{"compound": "Li3AgSr4As4", "space_group": "I-42m", "method": "r2SCAN meta-GGA", "remark": "doubtful", "electron effective mass m* [m_0]": 0.32}
{"compound": "Hg3SbAs2P3", "space_group": "Cm", "method": "r²SCAN+D3(BJ)", "isotropic shear modulus μ (Hill approximation) [GPa]": 14.37, "E_VRH [GPa]": 36.44, "highest Γ-point phonon frequency of the simulation cell [cm^-1]": 406.8, "mixing energy relative to HgAsP and HgSbP in the R3m structure [meV per atom]": 2.302, "Poisson's ratio (Hill)": 0.268, "v_L (polycrystal) [km s⁻¹]": 2.567}
{"compound": "V3Si5Ge", "space_group": "C2", "method": "r2SCAN meta-GGA", "E_f [eV/atom]": -0.39}
{"compound": "LiZrRhGe", "space_group": "F-43m", "method": "DD-RSH-CAM", "theoretical E_g^dir [eV]": 2.364}
{"compound": "InGa3Ge4O14", "space_group": "R-3m", "method": "r2SCAN meta-GGA", "electron effective mass m* [m_0]": 0.23}
{"compound": "ScInO3", "space_group": "Pnma", "method": "r²SCAN+D3(BJ)", "E_f [eV/atom]": -2.77}
{"compound": "MgZn2O3", "space_group": "I-4m2", "system": "+1% biaxial strain in the (001) plane", "method": "rigid-ion Morse (force field)", "V/N [Å³/atom]": 11.8}
{"compound": "SrGe2Cl6", "space_group": "C2/m", "method": "DD-RSH-CAM", "theoretical band gap [eV]": 4.81}
{"compound": "Ge2Y2S5", "space_group": "P-3m1", "method": "DFT-LDA", "E_f [eV/atom]": -1.33}
{"compound": "BaGa2As2O7", "space_group": "R32", "method": "GGA-PBEsol", "V/N [Å³/atom]": 17.2}
{"compound": "Ti2IClBr4", "space_group": "Pm", "system": "on the lattice of Zr2IClBr4", "method": "rVV10", "remark": "without LO-TO splitting", "maximum zone-center phonon frequency (no LO-TO splitting) [cm^-1]": 331}
{"compound": "CsLiZnSe2", "space_group": "I-4m2", "method": "WC", "E_f [eV/atom]": -1.09}